DFT results

Ti3Li [P4/mmm] by RPA@r2SCAN -> formation energy 0.18 eV/atom
CsK2Br3 [Immm] by mBEEF -> formation energy -2.06 eV/atom
NaIn2Cl3 [Immm] by r2SCAN+rVV10 -> formation energy -1.32 eV/atom
Y3Tl3ZrTe8 [R-3m] by PET-OMAD-S (machine-learned potential) -> formation energy -0.99 eV/atom
Cd5ZnSe4Te2 [Cm] by MS1 (remark: doubtful: it includes the strain energy of another functional's geometry) -> formation energy -0.55 eV/atom
Mg3Si2 [P4/mbm] by DFT-HSE06 -> formation energy -0.04 eV/atom
AgCuIn2Se2S2 [P1] by DFT-r2SCAN -> formation energy -0.58 eV/atom
YSeF [Pnma] by DFT-HSE06 -> formation energy -3.13 eV/atom